Computed values

- Zr3Pt3ZnAl2 in Amm2, (010) surface, 6.1 Å film: r²SCAN+SOC work function 3.8 eV
- tetragonal WRh2Cu in I4/mmm, no. 139, (100) face, 9.6 Å thick film: WC work function 4.8 eV
- cubic Co5Se8 in F-43m, no. 216, (001) face, 14.5 Å thick film: DFT (LDA) work function 5.3 eV
- hexagonal ScAuIn in P-6m2, no. 187, (11-20) face, 9.3 Å thick film: HISS work function 4.6 eV
- orthorhombic zirconium monogermanide in Cmcm, no. 63, (010) face, 20.1 Å thick film: DFT-HSE06 work function 3.4 eV
- niobium subcarbide, (010) film, ~8 Å thick, outermost Nb replaced by Zr: DFT-HSE06 work function 2.9 eV
- tetragonal VCr2 in I4/mmm, no. 139, (001) face, 17.2 Å thick film: DFT (LDA) work function 4.0 eV
- monoclinic Zr2NiCu in P2_1/m, no. 11, (010) face, 8.3 Å thick film: r²SCAN+rVV10 work function 3.9 eV
- TiNiSi-type TiPtGe, (010) face, 5.8 Å thick film: DFT-HSE06 work function 4.6 eV
- IrAg2CuAl4 in P3m1, (11-20) surface, 6.3 Å film: r²SCAN+SOC (remark: doubtful: the cells may differ in a second way, such as a distortion that only some of them made, so their differences needn't come from the stated change) work function 4.6 eV
- tetragonal VMo4GeSi2 in I4/mcm, no. 140, (101) face, 10.8 Å thick film: BLYP work function 3.7 eV
- orthorhombic Au5Ag4In2 in Pbam, no. 55, (010) face, 9.3 Å thick film: TASK work function 4.3 eV